First-principles data

Within HSE06 hybrid DFT, zinc-blende CdS [F-43m] is found to have a computed minimum direct band gap of 1.880 eV. Measurements on CdS (F-43m) find a band gap of 2.42 eV (sphalerite, 298 K).